{"compound": "B2 AlIr", "method": "SCAN", "DOS near E_F (about ±0.4 eV) [states/eV per atom]": 0.310}
{"compound": "Ba2NbO6Ti", "space_group": "Fm-3m, no. 225", "method": "hybrid DFT (HSE06)", "remark": "doubtful", "DOS near E_F (about ±0.4 eV) [states/eV per atom]": 0.172}